First-principles data

r2SCAN run on khatyrkite (copper dialuminide), gallium-for-copper substitution (remark: not checked against measurements) finished: lowest eigenvalue of the elastic dipole tensor (positive for lattice expansion) = 4.2 eV, middle principal value of the elastic dipole tensor Pij (positive = expands the crystal) = 4.2 eV, maximum eigenvalue of the elastic dipole tensor Pij (positive = expansive) = 6.1 eV
HSE06 on r2SCAN geometries run on amorphous 1:1:2 indium-gallium-zinc oxide, O atom (bonded to 1 In, 1 Ga and 2 Zn; to 1 In, 1 Ga and 1 Zn without the defect; 2.85 Å from the defect) at an O vacancy (charge 0; the missing O was bonded to 2 Ga and 1 Zn; nearest metals Ga at 1.4 Å, Ga at 1.4 Å, Zn at 2.1 Å, In at 3.1 Å and Zn at 3.2 Å) (remark: such values missed their lab check; a learned potential made the glass) finished: C_Q(¹⁷O) = 2.39 MHz
r2SCAN + transition-state theory with a kT/h prefactor run on an O vacancy near the interface of amorphous Al2O3 on bixbyite In2O3(001), 0.0 Å into the amorphous Al2O3 from interface 2, total charge +1, reaction: H in the O vacancy → the vacancy + H on a nearby anion (remark: one path at one site in one model; not checked against measurements) finished: log10 of the ZPE-corrected forward rate constant in s⁻¹ at 125 °C = -10.3, log10 of the ZPE-corrected forward rate constant in s⁻¹ at 400 °C = -0.6
ωB97M-V//ωB97X-D3(BJ) run on gas-phase reaction HF + cyclo[CH2SiH2CH2SiH2] → CH3SiH2CH2SiH2F, second reactant: a molecular model of a carbosilane ring of two Si; surface modeled: a low-k organosilicate finished: Eckart tunneling coefficient of the highest-lying transition state at 100 °C = 1.9, Eckart tunneling coefficient of the highest-lying transition state at 200 °C = 1.5, Eckart tunneling coefficient of the highest-lying transition state at 300 °C = 1.3, Eckart tunneling coefficient of the highest-lying transition state at 400 °C = 1.2